DFT results

* near-interface arsenic vacancy in the Al2O3/Ga-terminated GaAs(001) stack, distance into GaAs from interface 1 of 4.7 Å, interface 1 being the upper (001) face of GaAs with cation termination, against Al2O3, neighbours 4 Ga: HISS (remark: one site in one model; a nearby site is lower; a lower state of another sort isn't counted; the same calculation in HSE06 missed its lab check) thermodynamic charge transition level ε(+3/+1) referenced to the GaAs valence band maximum 0.15 eV
* O-vacancy defect near the interface between HfO2 and GaAs(110), in amorphous HfO2, 4.2 Å from interface 1, where the upper (110) face of GaAs meets HfO2, with 4 bonds to Hf: HISS (remark: one site in one model; one charge is only metastable; the glass itself may hold the carrier; includes a wider rearrangement of the stack; the same calculation in HSE06 missed its lab check) thermodynamic charge transition level ε(-1/-2) referenced to the GaAs valence band maximum 2.09 eV